Calculated properties

r2SCAN+rVV10 predicts that a (110)-oriented surface of CrTiZrN3 (I4mm, no. 107) (6.5-Å-thick slab) has a net magnetization of 0.50 μ_B/atom.

MACE-MPA-0 (machine-learned potential) gives a (110)-oriented surface of MgFe4Rh5 (P4/mmm, no. 123) (8.4-Å-thick slab) an E_surf of 1.77 J m-2.

r2SCAN gives NaLiMnI3Br (P1) a volumetric mass density of 3.324 g/cm3, a mean NN distance of 2.647 Å, a lattice constant a of 6.796 Å, a b of 6.976 Å, a lattice parameter c of 7.478 Å and an average distance from I to its 3 nearest neighbors of 2.859 Å.

r2SCAN gives a P dopant on a Po site in NaLiPo (P4/nmm, no. 129) (substitution level 1/8) a substitutional energy of 2.22 eV.

r2SCAN gives a neutral missing N atom (site 1 of 3) in Hf5TiC3N3 (P3m1, no. 156) (supercell of 36 atoms) a DOS near EF (about ±0.4 eV) of 0.252 states/eV per atom.

r2SCAN+rVV10 gives a neutral missing Sn atom (next to 3 Se) in Sn2SSe (R3m, no. 160) (28-atom simulation cell, with respect to the elemental phases) a defect formation enthalpy ΔHf of 1.00 eV.

HSEsol gives Mn substituting for Mo (8-fold site) in TaMo4 (I4/mmm) (1 in 20) a DOS near EF (about ±0.4 eV) of 0.390 states/eV per atom, a near-EF spin polarization of 12.27 %, a M_tot per cell of 2.393 Bohr magnetons and a maximum atom-resolved spin moment of 3.855 Bohr magnetons.

GW (G0W0@r2SCAN) predicts that a (110)-oriented surface of AgBO2 (I-42d, no. 122) (8.2-Å-thick slab) has a calculated Eg^dir of 3.907 eV.

PBEsol gives Ti3MoIr (Cmcm) (remark: without LO-TO splitting) a maximum zone-center phonon frequency (no LO-TO splitting) of 316 cm^-1.

PBEsol+DMFT predicts that MgVO3 (Cmcm, no. 63) has a largest lasting magnetic moment of any d shell in the paramagnetic regime of 1.010 Bohr magnetons and a maximum instantaneous local moment of a d shell of 1.585 Bohr magnetons.

r2SCAN predicts that an Ag dopant on an Ir site in D019 MoIr3 (substitution level 1/18) has a lattice constant a of 5.513 Å, a lattice parameter c of 4.404 Å, a doped-site bond distance d_avg, averaged over the 12 nearest neighbours of 2.767 Å and a volumetric strain based on volume per atom of 0.726 %.

PBEsol predicts that a Cu dopant on a Rh site in VRh2Ga (P4/mmm, no. 123) (substitution level 1/16) has a DOS near EF (about ±0.4 eV) of 0.645 states/eV per atom.

PBEsol predicts that a Cd dopant on an Ag site (next to 8 Ag and 4 Cu) in Ag5Cu4 (P31m, no. 157) (dopant: Cd, 20%) has a DOS near EF (about ±0.4 eV) of 0.282 states/eV per atom.

r2SCAN+D3(BJ) gives BaBi2F12 (P-1, no. 2) (remark: doubtful) a direction-averaged hole mass mh (harmonic mean) of 7.673 m₀.

HSE06 predicts that a neutral Au vacancy (site 2 of 7) in PdAu14In (Amm2) (32-atom cell, from the pure elements) (remark: doubtful: it includes the strain energy of another functional's geometry) has a defect formation enthalpy ΔHf of 0.63 eV.

PBEsol+SOC gives a (100)-oriented surface of PuOs2Si2 (I4/mmm, no. 139) (8.2-Å-thick slab) a net magnetization of 0.91 μ_B/atom.